First-principles data

The reaction GeH4(g) + Cl* → H* + GeH3Cl(g) (exchange with a surface group; the two bonds swap partners) at a surface Si atom on Cl/Si(001)-(2×1) with one subsurface C atom under the active site (2.36 nm² simulation cell) was studied in r2SCAN+rVV10, where its zero-point correction to the activation barrier (from the adsorbed state) equals 0.01 eV, its zero-point correction to the transition-state energy (relative to the separated reactants) equals 0.03 eV, its zero-point correction to the adsorption energy before reaction equals 0.02 eV and its zero-point correction to the reaction energy (from the separated reactants to the separated products) equals 0.04 eV.
Within r2SCAN+rVV10, the etch step Cl2(g) → Cl (on the site's neighbour Si) + Cl (on the site's own Si), with the surface's Si-Si parted (the first reaction of Cl2 near the Si-O back bond of (*O)(*Si)(*SiCl)SiCl; O inserted in one of its back bonds) on silicon (100) surface in the 2×1 reconstruction with one chlorine atom at each end of every dimer (lateral cell size: 1.18 nm²) is found to have a zero-point correction to the activation barrier (from the adsorbed state) of -0.01 eV, a zero-point correction to the transition-state energy (relative to the separated reactants) of 0.00 eV, a zero-point correction to the adsorption energy before reaction of 0.01 eV and a zero-point correction to the reaction energy (from the separated reactants to the product) of 0.05 eV.
The reaction O-AlMe2* + H2O → O-AlMe(OH)* + CH4 (co-reactant's ligand exchange; following O-H* + AlMe3 → O-AlMe2* + CH4; the grafted Al is bonded to one O and one OH of the surface) on hydroxylated α-cristobalite SiO2(101) with 4.9 single silanols per nm² (1.63 nm² simulation cell) was studied in r2SCAN+rVV10, where its zero-point correction to the activation barrier (from the adsorbed state) equals -0.13 eV, its zero-point correction to the transition-state energy (relative to the separated reactants) equals -0.04 eV, its zero-point correction to the adsorption energy before reaction equals 0.09 eV and its zero-point correction to the reaction energy (from the separated reactants to the separated products) equals 0.03 eV.
Within r2SCAN+rVV10, the reaction PH3(g) → PH2* + H* (dissociative adsorption) at the two atoms of one dimer (bare Si and bare Si) on clean Si(001)-2×1 having a lone arsenic atom in the subsurface position just under the site (2.36 nm² simulation cell) is found to have a zero-point correction to the activation barrier (from the adsorbed state) of -0.10 eV, a zero-point correction to the transition-state energy (relative to the separated reactants) of 0.00 eV, a zero-point correction to the adsorption energy before reaction of 0.10 eV and a zero-point correction to the reaction energy (from the separated reactants to the product) of 0.06 eV.
The reaction H* + H* → H2(g) (recombinative desorption) at neighbouring atoms of two dimers in one row (Si-H and Si-H) on otherwise clean Si(001)-2×1 in which one P atom replaces the first atom's dimer partner (2.36 nm² simulation cell) was studied in r2SCAN+rVV10 (remark: a bare dimer is flat rather than buckled in some state), where its zero-point correction to the activation barrier equals -0.10 eV and its zero-point correction to the reaction energy (to the separated products) equals -0.17 eV.
The etch step (*N)3SiF + HF(g) + H2O(g) → (*N)2SiF2 + *NH + H2O(g) (HF breaking the Si-N back bond, with H2O as the proton's relay) on amorphous Si3N4 with 4.3 NH2 and 4.3 NH per nm² (initial bond lengths at one Si site: Si–F 1.59 Å, Si–N 1.73, 1.76, 1.78 Å, cell area 1.16 nm²) was studied in r2SCAN+rVV10 (remark: one patch of a glass that a learned potential made; one site of one small amorphous model; the surface is metastable, as it has a lower form), where its zero-point correction to the activation barrier (from the adsorbed state) equals 0.00 eV, its zero-point correction to the transition-state energy (relative to the separated reactants) equals 0.17 eV and its zero-point correction to the co-adsorption energy of both molecules before reaction equals 0.18 eV.
The etch step *Mg + *OH + HBr(g) → *Mg-Br + H2O(g) (HBr turning OH into H2O; once the site has reacted with 1 HBr) on adsorbate-free MgO(100) (lateral cell size: 1.41 nm²) was studied in r2SCAN+rVV10, where its zero-point correction to the activation barrier (from the adsorbed state) equals -0.05 eV, its zero-point correction to the transition-state energy (relative to the separated reactants) equals -0.03 eV, its zero-point correction to the adsorption energy before reaction equals 0.02 eV and its zero-point correction to the reaction energy (from the separated reactants to the separated products) equals 0.07 eV.
Within r2SCAN+rVV10, the reaction AsH3(g) → AsH2* + H* (dissociative adsorption) at two bonded surface atoms (bare Ge and bare Ge) on otherwise H-saturated Si(110) (1.25 nm² simulation cell) is found to have a zero-point correction to the activation barrier (from the adsorbed state) of -0.10 eV, a zero-point correction to the transition-state energy (relative to the separated reactants) of -0.03 eV, a zero-point correction to the adsorption energy before reaction of 0.07 eV and a zero-point correction to the reaction energy (from the separated reactants to the product) of 0.06 eV.
Within r2SCAN+rVV10, the reaction Ge (adatom) + Ga (top layer) → Ge (top layer) + Ga (adatom) (an adatom's exchange into the top layer) on clean GaN (11-20) facet (1.14 nm² simulation cell) is found to have a zero-point correction to the activation barrier of -0.03 eV and a zero-point correction to the reaction energy of 0.01 eV.
The reaction RuCp2 → Ru(C5H5)* + C5H5* (dissociative adsorption) on pristine W(110) surface (1.13 nm² simulation cell) was studied in r2SCAN+rVV10 (remark: the saddle may be that of another motion), where its zero-point correction to the activation barrier (from the adsorbed state) equals -0.08 eV and its zero-point correction to the transition-state energy (relative to the separated reactants) equals -0.21 eV.
Within r2SCAN+rVV10, the reaction H* + H* → H2(g) (recombinative desorption) at the two atoms of one dimer (Si-H and Si-H) on H-covered Si(001)-2×1, with one Sn atom in the nearest like top site that isn't bonded to the site (2.36 nm² cell) is found to have a zero-point correction to the activation barrier of -0.10 eV and a zero-point correction to the reaction energy (to the separated products) of -0.16 eV.
The reaction Pb (adatom) + Ge (top layer) → Pb (top layer) + Ge (adatom) (an adatom's exchange into the top layer) on clean Si(001)-(2×1) capped with a single atomic layer of Ge (2.36 nm² simulation cell) was studied in r2SCAN+rVV10 (remark: a structure isn't fully relaxed; its electronic state is in doubt), where its zero-point correction to the activation barrier equals -0.02 eV.
Within r2SCAN+rVV10, the reaction C2H5* + H* → C2H6(g) (recombinative desorption) at two bonded surface atoms (Ga-C2H5 and N-H) on otherwise unpassivated GaN(11-20) surface (1.14 nm² simulation cell) is found to have a zero-point correction to the activation barrier of -0.14 eV and a zero-point correction to the reaction energy (to the separated products) of -0.04 eV.
Within r2SCAN+rVV10, the reaction O-Hf(NMe2)3* → O-HfH(NMe2)2* + MeN=CH2 (β-hydride elimination; following O-H* + Hf(NMe2)4 → O-Hf(NMe2)3* + HNMe2; the grafted Hf is bonded to two O of the surface) on hydroxylated m-HfO2(-111) with 2.3 terminal and 2.3 bridging OH groups per nm² (1.31 nm² simulation cell) (remark: the saddle may be that of another motion) is found to have a zero-point correction to the activation barrier of -0.12 eV.
The reaction N-AlCl2* + NH3 → N-AlCl(NH2)* + HCl (co-reactant's ligand exchange; following N-H* + AlCl3 → N-AlCl2* + HCl; the grafted Al is bonded to one N and two NH2 of the surface) on AlN(10-10), with one NH2 on each top Al and one H on each top N (0.93 nm² cell) was studied in r2SCAN+rVV10, where its zero-point correction to the activation barrier (from the adsorbed state) equals 0.03 eV, its zero-point correction to the transition-state energy (relative to the separated reactants) equals 0.13 eV, its zero-point correction to the adsorption energy before reaction equals 0.09 eV and its zero-point correction to the reaction energy (from the separated reactants to the separated products) equals -0.07 eV.
Within r2SCAN+rVV10, the reaction SiH4(g) → SiH3* + H* (dissociative adsorption) at two bonded surface atoms (bare Ge and bare Ge) on otherwise H-saturated Ge(110) (1.36 nm² simulation cell) is found to have a zero-point correction to the activation barrier (from the adsorbed state) of -0.02 eV, a zero-point correction to the transition-state energy (relative to the separated reactants) of 0.01 eV, a zero-point correction to the adsorption energy before reaction of 0.03 eV and a zero-point correction to the reaction energy (from the separated reactants to the product) of 0.05 eV.